{"compound": "K2MgWO10P2", "space_group": "P41212, #92", "method": "r2SCAN shifted to the HSE06 gap", "refractive index at 589 nm (across c)": 1.71, "refractive index at 589 nm (along c)": 1.74}
{"compound": "Bi2PtSrBa3", "space_group": "Immm, #71", "method": "r2SCAN shifted to the HSE06 gap with spin–orbit coupling", "refractive index at 589 nm (along a)": 3.34, "refractive index at 589 nm (along b)": 3.30, "refractive index at 589 nm (along c)": 2.78}
{"compound": "NiMgRbCl6", "space_group": "C2, #5", "method": "r2SCAN+U+rVV10 shifted to the HSE06 gap", "refractive index at 589 nm (along b)": 1.00, "refractive index at 589 nm (at 38° from a)": 1.15, "refractive index at 589 nm (at 35° from c)": 1.66}
{"compound": "FeGaSbO6", "space_group": "C2/c", "method": "r2SCAN+U shifted to the HSE06 gap", "refractive index at 589 nm (at 31° from a)": 2.22, "refractive index at 589 nm (along b)": 2.52, "refractive index at 589 nm (at 35° from c)": 4.66}
{"compound": "MnAlCm3S7", "space_group": "P63, #173", "method": "r2SCAN shifted to the HSE06 gap", "refractive index at 589 nm (across c)": 2.67, "refractive index at 589 nm (along c)": 2.69}
{"compound": "VTiO4", "space_group": "Cmmm, #65", "method": "r2SCAN+U shifted to the HSE06 gap", "refractive index at 589 nm (along a)": 2.63, "refractive index at 589 nm (along b)": 2.60, "refractive index at 589 nm (along c)": 2.71}
{"compound": "Rb2V4O9", "space_group": "P42/m", "method": "r2SCAN+U shifted to the HSE06 gap", "refractive index at 589 nm (across c)": 1.84, "refractive index at 589 nm (along c)": 1.99}
{"compound": "NpBaLiN3", "space_group": "Cmcm, #63", "method": "r2SCAN shifted to the HSE06 gap", "refractive index at 589 nm (along a)": 3.23, "refractive index at 589 nm (along b)": 2.64, "refractive index at 589 nm (along c)": 2.98}
{"compound": "Tb2LaTl3Se6", "space_group": "C2/m, #12", "method": "r2SCAN+rVV10 shifted to the HSE06 gap", "refractive index at 589 nm (along a)": 2.95, "refractive index at 589 nm (along b)": 2.95, "refractive index at 589 nm (perpendicular to the ab plane)": 3.04}
{"compound": "PbCdRb2", "space_group": "Cmcm, #63", "method": "r2SCAN shifted to the HSE06 gap with spin–orbit coupling", "refractive index at 589 nm (along a)": 2.18, "refractive index at 589 nm (along b)": 3.65, "refractive index at 589 nm (along c)": 3.31}
{"compound": "SmK2P2S7", "space_group": "C2, #5", "method": "r2SCAN+rVV10 shifted to the HSE06 gap", "refractive index at 589 nm (at 25° from c)": 2.12, "refractive index at 589 nm (along b)": 2.23, "refractive index at 589 nm (at 13° from a)": 2.26}
{"compound": "C18H12N6O4Zn", "space_group": "C2", "method": "r2SCAN+rVV10 shifted to the HSE06 gap", "refractive index at 589 nm (at 19° from a)": 1.55, "refractive index at 589 nm (at 15° from c)": 1.96, "refractive index at 589 nm (along b)": 1.97}
{"compound": "CsV3[BP2O8(OH)2]2·2H2O", "space_group": "C2/m, #12", "method": "r2SCAN+U shifted to the HSE06 gap", "refractive index at 589 nm (nearly perpendicular to the bc plane)": 1.66, "refractive index at 589 nm (at 10° from c)": 1.67, "refractive index at 589 nm (along b)": 1.70}
{"compound": "PuCe2S6", "space_group": "Immm, #71", "method": "r2SCAN shifted to the HSE06 gap", "refractive index at 589 nm (along a)": 4.76, "refractive index at 589 nm (along b)": 4.45, "refractive index at 589 nm (along c)": 4.51}
{"compound": "C30H22Co2N4O10", "space_group": "P-1, #2", "method": "r2SCAN+rVV10 shifted to the HSE06 gap", "refractive index at 589 nm (at 32° from a)": 1.66, "refractive index at 589 nm (at 29° from c)": 1.90, "refractive index at 589 nm (at 15° from b)": 1.97}
{"compound": "Na2B2Se7", "space_group": "C2/c", "method": "r2SCAN shifted to the HSE06 gap", "refractive index at 589 nm (along b)": 2.33, "refractive index at 589 nm (at 21° from c)": 2.41, "refractive index at 589 nm (at 51° from a)": 2.97}
{"compound": "Pb3(AsO4)2", "space_group": "P21/c", "experimental value": "refractive index 2.14 (at 589 nm)", "method": "r2SCAN shifted to the HSE06 gap", "refractive index at 589 nm (along b)": 2.09, "refractive index at 589 nm (at 28° from a)": 2.11, "refractive index at 589 nm (at 53° from c)": 2.14}
{"compound": "InSb3S6", "space_group": "P21/m, #11", "method": "r2SCAN+rVV10 shifted to the HSE06 gap", "refractive index at 589 nm (at 36° from c)": 2.96, "refractive index at 589 nm (along b)": 3.42, "refractive index at 589 nm (at 50° from a)": 3.56}
{"compound": "AlLi5Si2O8", "space_group": "C2, #5", "method": "r2SCAN shifted to the HSE06 gap", "refractive index at 589 nm (at 18° from c)": 1.57, "refractive index at 589 nm (along b)": 1.58, "refractive index at 589 nm (at 18° from a)": 1.59}
{"compound": "PaDyBa2S6", "space_group": "P21/c, #14", "method": "r2SCAN+rVV10 shifted to the HSE06 gap", "refractive index at 589 nm (at 17° from c)": 2.52, "refractive index at 589 nm (at 51° from a)": 2.53, "refractive index at 589 nm (along b)": 2.54}
{"compound": "Al2MnCa2Si4BO16", "space_group": "P-1, #2", "method": "r2SCAN+U shifted to the HSE06 gap", "refractive index at 589 nm (nearly perpendicular to the ab plane)": 1.66, "refractive index at 589 nm (at 20° from a)": 1.71, "refractive index at 589 nm (at 28° from b)": 1.75}
{"compound": "oxovanadium(V) phosphate (VO(PO4))", "space_group": "P4/n, #85", "method": "r2SCAN+rVV10 shifted to the HSE06 gap", "refractive index at 589 nm (across c)": 2.17, "refractive index at 589 nm (along c)": 2.06}
{"compound": "Bi2CeLi3Se6", "space_group": "C2/m, #12", "method": "r2SCAN shifted to the HSE06 gap", "refractive index at 589 nm (perpendicular to the ab plane)": 2.82, "refractive index at 589 nm (along a)": 2.92, "refractive index at 589 nm (along b)": 2.93}
{"compound": "GdLi3P2", "space_group": "P-3m1, #164", "method": "r2SCAN shifted to the HSE06 gap", "refractive index at 589 nm (across c)": 4.06, "refractive index at 589 nm (along c)": 3.71}
{"compound": "NbSr3NaO6", "space_group": "R-3c, #167", "method": "r2SCAN shifted to the HSE06 gap", "refractive index at 589 nm (across c)": 1.97, "refractive index at 589 nm (along c)": 1.96}
{"compound": "UBa2O3N", "space_group": "Immm, #71", "method": "r2SCAN shifted to the HSE06 gap", "refractive index at 589 nm (along a)": 2.27, "refractive index at 589 nm (along b)": 2.05, "refractive index at 589 nm (along c)": 2.10}
{"compound": "Be2CsSbCl8", "space_group": "R-3, #148", "method": "r2SCAN+rVV10 shifted to the HSE06 gap", "refractive index at 589 nm (across c)": 1.98, "refractive index at 589 nm (along c)": 2.00}
{"compound": "CoTeCl", "space_group": "C2/m", "method": "r2SCAN+rVV10 shifted to the HSE06 gap", "refractive index at 589 nm (at 49° from a)": 3.62, "refractive index at 589 nm (along b)": 4.16, "refractive index at 589 nm (at 23° from c)": 5.49}
{"compound": "C20H30N8O8", "space_group": "P-1, #2", "method": "r2SCAN+rVV10 shifted to the HSE06 gap", "refractive index at 589 nm (at 13° from a)": 1.52, "refractive index at 589 nm (at 38° from b)": 1.85, "refractive index at 589 nm (at 20° from c)": 1.90}
{"compound": "Tl5NbS4Cl2", "space_group": "Amm2", "method": "r2SCAN+rVV10 shifted to the HSE06 gap", "refractive index at 589 nm (along a)": 2.80, "refractive index at 589 nm (along b)": 2.68, "refractive index at 589 nm (along c)": 2.60}
{"compound": "PaOSeCl", "space_group": "R3m", "method": "r2SCAN shifted to the HSE06 gap with spin–orbit coupling", "refractive index at 589 nm (across c)": 3.46, "refractive index at 589 nm (along c)": 2.80}
{"compound": "SnIn2ZnO6", "space_group": "R3, #146", "method": "r2SCAN shifted to the HSE06 gap", "refractive index at 589 nm (across c)": 2.06, "refractive index at 589 nm (along c)": 2.01}